Computed values

r²SCAN ΔSCF on r²SCAN+rVV10 geometries gives a surface Al atom (bonded to 3 N, and to N of the adsorbate; level with the adsorbate-free surface's top heavy atom) beside intact adsorbed Hf(NMe2)4 on pristine AlN (10-10) facet (at a coverage of 0.59/nm²) (remark: its lab check passed, but had no case like this; partly dissociated, with a bond stretched by over 18%; its calibration, in a metal, may not carry over) a BE(Al 2p3/2) relative to E_vac of the surface prior to adsorption (single-line experimental calibration) of 78.10 eV.